Task: estimate the r2SCAN+D4 result for příbramite (CuSbSe2) [Pnma].
Answer: formation enthalpy -0.2 eV/atom
Experiment gives it a formation enthalpy of -98.5 kJ/mol, or -0.255 eV/atom (298 K, EMF).

Q: What does r²SCAN give for Sc3Ni2 [R-3, No. 148]?
A: The formation enthalpy is -0.4 eV/atom.